Calculated properties

r2SCAN gives Ba₃PtO₅ (P4/mbm) a d(log moment)/d(log volume) of 0.09 and an incompressibility K of 75.4 GPa.